[r2SCAN with semicore states] amorphous indium gallium zinc oxide with an atomic ratio of In:Ga:Zn = 2:1:1, O atom (bonded to 1 In and 3 Zn at 2.04 to 2.11 Å), defect-free, quenched sample 2 (remark: such values missed their lab check; a learned potential made the glass): electric quadrupole coupling constant C_Q of the O-17 nucleus = 3.61 MHz
[r2SCAN+rVV10] Ru_3 on Mo(110)-(2×1)-O (0.5 ML, threefold hollow sites), lowest form found, including any reaction with the surface (remark: this method missed its lab check; it reacts with the surface, and a lower structure may well be missing): cluster binding energy per atom vs. separated adatoms on the surface (positive = bound) = 0.71 eV, formation energy per atom with respect to bulk metal = 1.27 eV, binding energy per atom relative to free atoms (positive = bound) = 5.40 eV
[PBEsol] α-cristobalite SiO2(101) surface with 4.9 single silanol groups per nm², band of the antisymmetric N-H stretch of NH2 bonded to Mo (one mode per cell) at the reacting site after the step O-MoCl4* + NH3 → O-MoCl3(NH2)* + HCl (earlier: MoCl5 binds at O-H and loses Cl as HCl), 1.6 nm² cell (remark: not checked against measurements; the product may have lower forms): infrared intensity per cell for polarization perpendicular to the surface = 0.1 km/mol
[rev-vdW-DF2//r2SCAN+rVV10] a-Al2O3 with an OH site density of 7.2 sites/nm², 1-hexene adsorbed, 1.11 nm² cell (remark: not checked against measurements; one patch of a glass that a learned potential made; the slab has a lower form): molecular E_ads, negative for exothermic adsorption = -0.68 eV
[optB88-vdW//rev-vdW-DF2] reaction Co(CH3CH(CH3)NC(CH2)NCH(CH3)CH3)(iPr-amd)* → Co(iPr-amd)* + CH3CH(CH3)NC(CH2)NCH(CH3)CH3* on Si-terminated CoSi2(111), iPr-amd: N,N'-diisopropylacetamidinate (remark: this method puts whole depositions too far uphill): reaction energy at infinite separation of the adsorbed species = -1.63 eV
[RPBE at r2SCAN's lattice] monoclinic zirconium(IV) oxide in #14, complex formed by substitutional Hf on the Zr site and the O self-interstitial, charge +2, C1 symmetry: ⟨d(O–O)⟩ over 2 O neighbors of the defect O = 1.500 angstrom
[r2SCAN+rVV10//rev-vdW-DF2] CCCC adsorbed on Si-terminated IrSi(011) (axes b < a < c) (remark: the same calculation in rev-vdW-DF2 missed its lab check): formation energy with CH4(g) and H2(g) as reference states = 8.88 eV
[PBEsol ΔSCF on r2SCAN+rVV10 geometries] bare monoclinic HfO2(-111), N atom (bonded to 2 C and Hf, and to Hf of the surface; N-C 1.46 to 1.48 Å, N-Hf 2.34 Å, N-surface Hf 2.38 Å) of intact adsorbed HfCp(NMe2)3, coverage 0.76 per nm² (remark: not checked against measurements): N 1s core-level shift relative to N bonded to 2 C and one Hf in gas-phase CpHf(NMe2)3 = 0.50 eV
[r2SCAN-D4/SMD//B3LYP-D4 with no outer waters] aqueous conversion of [Co(C6H5O)(H2O)5]⁺ (octahedral, quartet, ligand bound by 1 phenolic O) to [Co(C6H5O)(H2O)4]⁺ (trigonal bipyramidal, quartet, ligand bound by 1 phenolic O), balanced by liquid water; ligand, in any protonation state: phenolate (remark: not checked against measurements): standard Gibbs energy change at 25 °C = 11.0 kJ/mol
[r2SCAN with HSE06 band edges] rhombohedral IGZO (ZnInGaO4) in #160, substitutional Ir on the Ga site, in the growth that favours it most, with chemical potentials relative to the elements of 0 eV for Ir and -3.27 eV for Ga (remark: not checked against measurements): formation energy at the VBM for charge state +2 = -0.42 eV, formation energy at the VBM for charge state +1 = 0.66 eV, formation energy at the VBM for charge state 0 = 2.64 eV, formation energy at the VBM for charge state -1 = 5.52 eV, defect formation enthalpy with the Fermi energy at midgap = 2.17 eV
[scalar-relativistic CCSD(T)] free pair of neutral magnesium and lanthanum atoms, lowest electronic state found, head-on collision, by centre-of-mass energy (remark: not checked against measurements; less sure, as one determinant describes the pair poorly): minimum approach distance at an energy of 1 eV = 2.471 angstrom
[LDA on r2SCAN geometries] cubic gallium(III) antimonide (GaSb) in #216, slip by 1/2[1-10] on (111), in the glide set (remark: not checked against measurements): unstable stacking fault energy γ_usf with relaxation only normal to the slip plane = 2666 mJ/m²
[binary-encounter-Bethe (BEB) theory on Hartree-Fock orbitals with an ωB97M-V threshold] gaseous Si(SiMe3)F3, name: trifluoro(trimethylsilyl)silane (remark: not checked against measurements): maximum total electron-impact ionization cross section = 15.9 Å², electron energy at the peak of the ionisation cross section = 84 eV
[r2SCAN ΔSCF on r2SCAN+rVV10 geometries] hydroxyl-covered MgO(111) bearing 13.1 bridge-bonded OH per nm², F atom (in C2F3O2; bonded to C; accepting an H bond from O; one of 3 alike) of the adsorbed product of the step OH* + CF3COOH → O2CCF3* + H2O, coverage 1.09 per nm² (remark: not checked against measurements; the product may have lower forms): F 1s binding energy minus that of F bonded to C in gaseous CF3COOH = -2.77 eV, initial-state component of the F 1s binding energy shift with respect to F bound to C in gaseous CF3COOH = -1.62 eV, screening term in ΔEB(F 1s) relative to C-bound F in CF3COOH(g) = -1.15 eV
[HSE06 on r2SCAN geometries] amorphous oxide of In and Ga in the atomic ratio 1:1, Ga atom (neighbours O at 1.81, 1.87, 1.99 and 2.08 Å; H at 1.59 Å; nearest metal Ga at 3.04 Å; 1.58 Å from the defect) at an O vacancy holding one H (charge -1; as H on metal; the missing O was bonded to 3 In and 1 Ga; nearest metals Ga at 1.7 Å, In at 1.8 Å, In at 2.5 Å, Ga at 3.6 Å and Ga at 3.7 Å) (remark: such values missed their lab check; a learned potential made the glass; metals trap two of the electrons, and in HSE06 such forms are almost never as stable as charge +1; the sign means little, as η is near 1): gallium-71 quadrupolar coupling C_Q = 16.2 MHz, quadrupolar asymmetry = 0.87
[r2SCAN on HSE06 geometries] diamond cubic Si in Fd-3m, Ga on Si's site next to interstitial C, charge 0, spin 1/2, about C2v symmetry, nucleus: Si with 4 Si at 2.34 to 2.36 Å, 5.25 Å from the atom with the most spin, mean of 4 alike: Voronoi atomic spin population ρ = 0.013 electrons
[optB88-vdW//r2SCAN+rVV10] clean (110) facet of W, reaction ZrCp(NMe2)3 → C11H22N3Zr* + H* (by C-H scission; ZrCp(NMe2)3 = (cyclopentadienyl)tris(dimethylamido)zirconium) at a full inhibitor layer of aniline (bound by aniline → C6H6N* + ½ H2; 2.0 per nm²), less one molecule per cell,, 1.48 nm² cell (remark: not checked against measurements): ΔE‡ relative to the separated reactants = -1.01 eV, barrier height measured from the adsorbed state = 0.35 eV, transition-state energy difference between the inhibited and uninhibited surfaces (inhibited − uninhibited, each at its best site) = 1.81 eV, reaction energy from the separated reactants to the adsorbed products = -2.10 eV
[r2SCAN+rVV10] unsupported 5-cation-layer Hf0.5Zr0.5O2 (110) slab cleaved from the tetragonal P42/nmc phase, indexed on a 3.6 × 3.6 × 5.2 Å cell, Hf and Zr in alternate planes, bare (remark: not checked against measurements; the film left that phase as it relaxed, and what it became depends on the search): mean bond distance from O to its 2 nearest-neighbor cations at the surface where the vacuum level is higher = 2.03 angstrom, ⟨q_Bader⟩ of O bound to 2 cations at the higher-E_vac surface = -1.27 e, mean bond distance from O to its 3 nearest-neighbor cations at the surface where the vacuum level is higher = 2.06 angstrom, ⟨q_Bader⟩ of O bound to 3 cations at the higher-E_vac surface = -1.29 e, mean bond distance from O to its 4 nearest-neighbor cations at the surface where the vacuum level is higher = 2.24 angstrom, ⟨q_Bader⟩ of O bound to 4 cations at the higher-E_vac surface = -1.37 e
[r2SCAN+rVV10] bare TiN(100) surface, reaction Mo(PhEt)2 → C16H19Mo* + H* (by C-H scission, on the surface's metal atoms; Mo(PhEt)2 = bis(ethylbenzene)molybdenum) at a full inhibitor layer of butanethiol (bound by BuSH → C4H9S* + ½ H2; 5.6 per nm²), less one molecule per cell,, 1.78 nm² cell (remark: not checked against measurements; a structure isn't fully relaxed; from a constrained structure, not a true saddle; its electronic state is in doubt; the reference layer relaxed to a lower form): barrier height measured from the adsorbed state = 3.56 eV
[ωB97M-V/C-PCM//B3LYP-D4] the aqueous cleavage of the Si-Si bond of SiHF-Si on an edge of a ten-atom cage cut from silicon and capped with H, as on a (100) face (a cluster model of silicon) by HF2⁻, 3 further explicit waters, etchant at 1 mol/L, associative path (remark: this method missed its lab check): relative Gibbs energy of the pre-reactive complex (25 °C, separated reactants as zero) = 22.7 kJ/mol, free energy of the adduct intermediate relative to the isolated reactants at 25 °C = 11.9 kJ/mol, Gibbs energy of the second transition state relative to the separated reactants (Si-F forms, Si-Si breaks and 2 H transfers, 25 °C) = 65.8 kJ/mol, Gibbs free energy of the product complex relative to the separated reactants at 25 °C = -90.8 kJ/mol
[PBE0-D3(BJ)/SMD//B3LYP-D4 with 12 explicit outer waters] coordination of the C6H6NO6³⁻ ligand to [Ni(H2O)6]²⁺ that forms [Ni(C6H6NO6)(H2O)2]⁻ and liberates 4 H2O under aqueous conditions, ligand, in any protonation state: nitrilotriacetate (remark: the same calculation in ωB97M-V/SMD missed its lab check; the method's mean absolute error on like measurements is 2.2 log units): log K for binding at 25 °C = 22.1
[scalar-relativistic Hartree-Fock] free pair of neutral technetium and antimony atoms, lowest electronic state found, relative to the separate atoms (remark: not checked against measurements): potential energy of interaction with the atoms 0.8 Å apart = 621.9 eV, potential energy of interaction with the atoms 0.9 Å apart = 391.8 eV, potential energy of interaction with the atoms 1 Å apart = 257.1 eV, potential energy of interaction with the atoms 1.1 Å apart = 172.0 eV, potential energy of interaction with the atoms 1.2 Å apart = 116.2 eV, potential energy of interaction with the atoms 1.3 Å apart = 79.24 eV
[rev-vdW-DF2] the reaction Mo(CH3C(CH2)(CH3)N)((CH3)3CN)* → Mo((CH3)3CN)* + CH3C(CH2)(CH3)N* on Mo/N-terminated β-Mo2N(001): Mo-N bond length in the transition state (breaking bond) = 2.79 angstrom, magnitude of the imaginary frequency at the transition state in the rigid-slab approximation = 64 cm^-1, q_ads(TS), net Bader charge = -1.41 e, ZPE difference between transition state and initial state = -0.04 eV
[LDA] AbC AcB-stacked antiparallel bilayer HfS2, under a vertical pressure of 2 GPa, sites lettered from the bottom, anions in capitals (remark: not checked against measurements): interlayer separation measured between the facing planes of atoms = 2.695 angstrom, electrostatic potential difference (vacuum above minus vacuum below) = 72.2 mV, rigid-layer shear mode frequency = 18.3 cm^-1, interlayer breathing mode of rigid layers = 45.7 cm^-1, average electrostatic potential at the top-layer atoms relative to the bottom-layer atoms = 53.7 mV
[HSE06] Al2O3/InP(001) stack (In-terminated substrate), Al atom (bonded to 6 O at 1.84 to 2.00 Å; 2.1 Å into the amorphous Al2O3 from the interface) in a stack (remark: one small model of the interface): IAO atomic charge of aluminum in the electronic ground state = 1.27 e
[DD-r2SCAN + one-dimensional multiphonon theory with HSE06 coupling] 4H-carborundum, substitutional Au on the Si site, on the hexagonal site of Si, net spin 2 μB at charge -1 and 1 μB at charge -2 (remark: from an extrapolated curve; other routes probably dominate; such values missed their lab check badly, and real capture can be far faster): direct MPE electron capture cross section at 300 K (initial charge -1) = 4.9e-22 cm²
[r2SCAN+rVV10] polar Pca2₁ phase of Hf0.5Zr0.5O2 with 12.5 cat.% La and 6.25 cat.% W, stress-free, one quasi-random Hf13Zr13La4W2O64 cell: effective coordination number around La = 6.8, d_mean(La), bond length = 2.385 angstrom, effective coordination number around Hf = 6.5, d_mean(Hf), bond length = 2.131 angstrom, effective coordination number around Zr = 6.4, d_mean(Zr), bond length = 2.143 angstrom
[r²SCAN] beta-Ga2O3 in C2/m, C on O's site, on the O site with 3 Ga neighbours at a mean 1.87 Å, net spin 0 μB at charge +2 and 1 μB at charge +1, in a metastable form at charge +2 (remark: one charge is never the lowest (negative U); a lower electronic state was found; such energies were too low in their lab check): vertical emission energy for radiative electron capture at charge state +2 = 1.02 eV
[one-shot HSE06 on r2SCAN+rVV10 orbitals and geometries] anatase TiO2 (101) (bulk I41/amd, free-standing slab, 3 cation layers), bare (remark: not checked against measurements; these methods wrongly put other TiO2 phases below rutile): energy above the bulk P42/mnm rutile phase = 132.7 meV per cation, energy of the parent bulk crystal relative to bulk rutile (P42/mnm) = -90.5 meV per cation
[HSE06] H interstitial in 3:1:1 (In:Ga:Zn) amorphous In-Ga-Zn oxide, mean over 8 sites with 1 In + 1 Zn around the site, Fermi level at the conduction band minimum, against ½H2 (remark: a learned potential made the glass; not checked against measurements): formation energy E_form at net charge -1, using only hydride-type structures at net charge -1 = 1.45 eV
[RPBE//r2SCAN+rVV10] initially bare Ru(0001), after adsorbing 5.3 S per nm², reaction 1/2 S2(g) → S(surface), 0.76 nm² cell (remark: r2SCAN+rVV10 missed its lab check): avg. reaction energy, zero to current coverage = -2.75 eV, average reaction energy from 4.0 per nm² to this coverage = -2.33 eV
[r²SCAN] O at the coincidence interface of Ir(111) with Si-terminated 3C-SiC(111), one solute atom per 0.77 nm², matched at 4:3 surface cells, rotated by 30°, SiC strained by 1.9% and 1.9% (remark: this method missed its lab check; an idealized interface, with no sites tried inside the SiC; the conductor would break within itself first; includes a transfer of charge that parted faces wouldn't have): effect of solute on work of separation, per solute atom, Rice-Wang (positive = cohesion-enhancing, negative = embrittling), SiC-side fracture surface carrying the solute = -3.06 eV, ΔW_sep (solute on the SiC fracture surface) = -0.64 J m-2